{"compound": "Ti₅Ni₃Si₈", "space_group": "No. 6", "method": "WC", "remark": "doubtful: it includes the strain energy of another functional's geometry", "ΔHf [eV/atom]": -0.61}
{"compound": "TaNb₃N₄", "space_group": "No. 187", "method": "SevenNet-0 (machine-learned potential)", "C44 [GPa]": 139.0, "isotropic Poisson ratio (VRH)": 0.370, "longitudinal wave speed cL in a polycrystal [km/s]": 6.589, "transverse acoustic velocity vT in polycrystalline form [km/s]": 2.995, "θD from the mean sound velocity [K]": 453.6}